Computed values

Task: estimate the PET-MAD-S 1.6 (machine-learned potential) result for NaAgSc2Se4 [P4/mmm, no. 123].
Answer: cell volume per atom 21.5 Å3/atom